DFT results

When an O atom (bonded to 1 In and 3 Zn; 3.23 Å from the defect) at an O vacancy holding one H (charge +1; as H on metal; the missing O was bonded to 2 In, 1 Ga and 1 Zn; nearest metals Zn at 2.0 Å, In at 2.2 Å, In at 2.3 Å, Ga at 2.5 Å and In at 3.3 Å) in amorphous In-Ga-Zn oxide (In:Ga:Zn = 1:2:1) is calculated with HSE06 on r2SCAN geometries (remark: such values missed their lab check; a learned potential made the glass; the sign means little, as η is near 1), the ¹⁷O C_Q is -2.42 MHz.

When the step N₂O* → NO* + N* on p-cymene-precovered Ru(0001) (0.6 p-cymene/nm²) (1.59 nm² cell, cymene: p-cymene) is calculated with harmonic transition-state theory on optB88-vdW//rev-vdW-DF2 (remark: the same calculation in rev-vdW-DF2 missed its lab check on clean surfaces' barriers; any barrier to entering the layer is left out), the log10 of the reactive sticking coefficient at 300 °C, neglecting site blocking by the layer is 0.0.

We ran HISS on the N dopant at the O site of amorphous In-Ga-O with cation ratio In:Ga = 1:5 (O site, d(O–Ga) = 1.86, 1.89 Å and d(O–In) = 2.08 Å in the pristine structure, E_F = E_CBM, chemical potentials from ½N₂ and ½O₂) (remark: a learned potential made the glass; not checked against measurements, and a related check on crystals missed; one site in one model; includes a lasting rearrangement of the glass) and found that its defect formation energy, q = +1 is 7.79 eV.

We ran ωB97M-V/SMD//B3LYP-D4 on HF-induced rupture of the Zn–O bond of Zn(OH)(H₂O)₂–OGa(OH)₂(H₂O) in aqueous medium (cluster representing an oxide of In, Ga, Zn or Sn, like IGZO or ITO) (with 3 extra explicit water molecules and 1 M etchant, route where the new group first attaches to the metal) (remark: this method missed its lab check; the metal has fewer neighbors than in many solids, so may react far more easily than its film; the metal may hold too few waters; ωB97M-V's barriers on metals are below measured ones; forms with a further bridge, which can be much lower, were left out) and found that its free energy of activation ΔG_act (25 °C, max. rise from reactants or any prior minimum) is 30.6 kJ mol⁻¹ and its lg(k/s⁻¹) per bond from Eyring theory at 25 °C and c(etchant) = 1 mol/L is 7.4.

We ran rev-vdW-DF2 on an ordered monolayer of the carboxylic acid C7H5F9O2 (R-COOH → RCOO* + ½ H2, R = 1H,1H,2H,2H-perfluorohexyl) on bare (111)-oriented silver surface (2.78 molecules per square nanometre, with 1 in the computational cell) (remark: this kind of calculation missed its lab check; such tilts were far too large) and found that its tail tilt angle θ from the surface normal is 54 °.

When Y migration by the vacancy mechanism in OsAl (space group Pm-3m) (on Os's site, paired with a vacancy of Os) is calculated with optB86b-vdW on r2SCAN geometries (remark: not checked against measurements), the binding energy of the solute–vacancy pair (positive values mean binding) is 0.15 eV.

When an O atom (neighbours Ga at 1.93 Å (which has 5 O), In at 2.12 Å (6 O), In at 2.16 Å (6 O), In at 2.33 Å (5 O); 2.7 Å from the defect) at an O vacancy holding one H (charge +1; as H on metal; the missing O was bonded to 3 In and 1 Ga; nearest metals In at 2.1 Å, Ga at 2.2 Å, In at 2.2 Å, In at 2.5 Å and In at 3.4 Å) in amorphous indium gallium oxide with an atomic In:Ga ratio of 3:1 is calculated with r2SCAN ΔSCF (remark: not checked against measurements; a learned potential made the glass; without the cell's charged background, about 0.2 eV higher per unit of positive charge), the oxygen 1s core-level binding energy minus its mean value in the film without defects is 0.26 eV.

We ran r2SCAN on HSE06 geometries on iridium at the silicon position in 4H-silicon carbide (4H polytype, charge -2, spin 3/2, on the hexagonal site of Si, about C3v symmetry, nucleus: C with 3 Si at 1.82 to 1.83 Å and 1 Ir at 2.08 Å, 2.08 Å from the atom with the most spin) (remark: in a test radical the isotropic part was over 25% off the all-electron value) and found that its ¹³C isotropic hyperfine parameter a_iso is 7.64 MHz and its dipolar part of the ¹³C hyperfine interaction, (A∥ − A_iso)/2 is 3.03 MHz.

We ran r2SCAN meta-GGA on vacancy-mediated nickel diffusion in molybdenum phosphide (MoP) (space group P-6m2) (occupying the Mo lattice site, associated with a missing Mo atom) and found that its q_Bader(Ni) at the transition state is 0.26 e, its magnetic moment of Ni at the transition state is 0.05 μ_B, its transition-state relaxation volume is 1.6 Å3 and its closest Ni-P contact in the saddle-point configuration is 2.28 Å.

When vacancy-mediated calcium diffusion in nickel monosilicide (NiSi) (space group Pnma) (Si-substitutional, in a pair with V_Si, axes chosen so that c > a > b) is calculated with r2SCAN meta-GGA (remark: this method missed its lab check; an upper bound), the diffusion activation energy at constant vacancy concentration is 0.76 eV.

We ran r2SCAN+rVV10 on the reaction Si-Si + HCl → Si-Cl + H-Si of one molecule with one Si-Si bond in amorphous SiOₓ with x = 1.75 (modelled as Si40O70) (at one 2.29 Å bond picked as typical, with the attacked Si bonded to 3 O and 1 Si, and the leaving Si to 3 O and 1 Si at angles of 108°, 109° and 111° to the bond, with the molecule beside it, before it reacts) (remark: the glass is a bond-switching model) and found that its internuclear distance r(Si–Si), attacked atom to leaving atom is 2.29 Å, its r(Si_attacked–Cl_molecule) is 3.83 Å, its internuclear distance r from the transferred H to the Cl of the attacking molecule is 1.29 Å and its Si(leaving)–H(transferred) distance is 3.63 Å.

When tantalum at the gallium position in gallium arsenide (GaAs) (N_defect = 1e20 cm^-3, charge state +2, free-carrier scattering omitted) is calculated with PBEsol (partly with r2SCAN force constants) + T-matrix and Boltzmann transport (remark: the same calculation in r2SCAN missed its lab check on dopants that give free carriers; the defect's scattering is probably a little low; from a small supercell, whose images affect the defect strongly), the lattice contribution to the thermal conductivity at 200 K is 23.2 W m-1 K-1, the lattice contribution to the thermal conductivity at 400 K is 13.8 W m-1 K-1 and the lattice contribution to the thermal conductivity at 600 K is 9.91 W m-1 K-1.

We ran HSE06 hybrid DFT on gallium at the phosphorus position in indium phosphide (InP) (charge -1, spin 1/2, about C1 symmetry, nucleus: In with 3 P at 2.55 to 2.58 Å and 1 Ga at 2.68 Å, 2.68 Å from the atom with the most spin) (remark: the isotropic part lacks core polarization) and found that its isotropic part of the ¹¹⁵In hyperfine interaction is 984 MHz and its anisotropic ¹¹⁵In hyperfine interaction constant b (A∥ = a + 2b) is 106 MHz.

We ran r2SCAN+rVV10 on the reaction P-O + CH3OH → P-OCH3 + H-O of one molecule with one P-O bond in phosphosilicate glass with one P to eight Si (modelled as Si32P4O74) (at one 1.59 Å bond picked for a low product, with the attacked P bonded to 4 O, and the leaving O to 2 P at an angle of 132° to the bond) (remark: the glass is a bond-switching model) and found that its zero-point shift in the energy of the molecular precursor state at the bond (free gas and empty glass as reference) is 0.11 eV and its ΔZPE of reaction (vs. free molecule + bare glass) is 0.06 eV.

When Sb interstitial in a-W₄N (relaxation started from the biggest holes in the network, averaged over sites) is calculated with PBEsol on r2SCAN geometries (remark: the same calculation in r2SCAN missed its lab check; a learned potential made the glass; single hops understate the barrier to diffusion), the energy barrier of the most facile single hop is 1.93 eV and the solution energy at the saddle point of the lowest-barrier hop, relative to bulk Sb is 3.53 eV.

We ran PBEsol on HSE06 geometries on Sr on Ga's site in β-Ga2O3 (space group C2/m) (charge 0, spin 1/2, on the Ga site with 6 O at a mean 2.00 Å, about C1 symmetry, nucleus: Ga with 6 O at 1.93 to 2.06 Å, 4.1 Å from the atom with the most spin) (remark: a lower, rearranged state exists) and found that its C_Q(⁶⁹Ga) is 16.9 MHz and its Voronoi spin population of the atom is 0.002 electrons.

We ran ωB97M-V//ωB97X-D3(BJ) on gaseous ScCl2(OtBu) (name: (tert-butoxo)dichloroscandium) and found that its energy change on structural relaxation of the cation after vertical ionization is -0.78 eV and its energy change of the anion on relaxation from the neutral geometry is -0.26 eV.

When Sb solute atom at the [1-10]-axis Σ3 symmetric tilt CSL boundary on the (111) plane of bcc Mo (area per solute atom of 0.69 nm²) is calculated with DFT (PBEsol) (remark: the same calculation in r2SCAN missed its lab check), the segregation energy at the most stable site, relative to a substitutional site in bulk Mo (negative = favorable segregation) is -1.03 eV.

When one N2 molecule in amorphous-phase La₂Si₂O₇ (at one cell's bottleneck, in a ring of 2 La, 3 Si and 5 O atoms, centred 0.7 Å from the nearest atom of the undisturbed glass, closest contact N to O 2.47 Å) is calculated with rev-vdW-DF2 on r2SCAN+rVV10 geometries (remark: not checked against measurements; a learned potential made the glass; bonds of the glass change), the bottleneck energy of the easiest permeation path through the glass, relative to the permeant in vacuum is 2.49 eV.

We ran LAK on r2SCAN geometries on a Ga atom (bonded to 4 O; 3.92 Å from the defect) at an O vacancy (charge +2; the missing O was bonded to 3 Ga; nearest metals Ga at 2.2 Å, Ga at 2.3 Å, Ga at 2.4 Å, Ga at 2.9 Å and Ga at 3.3 Å) in amorphous gallium zinc oxide with an atomic Ga:Zn ratio of 5:1 (remark: such values missed their lab check; a learned potential made the glass) and found that its ⁷¹Ga quadrupolar coupling constant C_Q is 26.8 MHz.

We ran RPBE//rev-vdW-DF2 on loss of one I atom from adsorbed SiBr₃I to the surface, forming SiBr₃* and I*, on Si-terminated Mo₅Si₃(110) (remark: not checked against measurements) and found that its reaction energy with each species adsorbed separately is -1.07 eV.

We ran HSE06 hybrid DFT on a zinc–hydrogen defect pair (Zn_{Al}–Hᵢ) in aluminum nitride (AlN) (M_tot = 1 μ_B at q = +1, M_tot = 0 μ_B at q = 0) (remark: from an extrapolated curve; such barriers missed their lab check, and real ones can be far lower) and found that its Marcus hole-capture barrier, q = 0 is 0.09 eV.

We ran LAK on r2SCAN geometries on diamond (Fd-3m) with B on 3.12% of the C sites (5.5×10²¹ cm⁻³) (periodic array of neutral dopants, at the undoped r2SCAN lattice, no spin-orbit coupling) (remark: the same calculation in HSE06 missed its lab check) and found that its optical (conductivity) effective mass of holes is 0.563 m₀ and its unscreened free-carrier plasma energy is 3.68 eV.

When vacancy-mediated gold diffusion in tantalum hemicarbide (Ta₂C) (space group P-3m1) (occupying the Ta lattice site, associated with a missing Ta atom) is calculated with PBEsol on r2SCAN geometries (remark: not checked against measurements), the binding energy of the solute–vacancy pair (positive values mean binding) is 0.96 eV.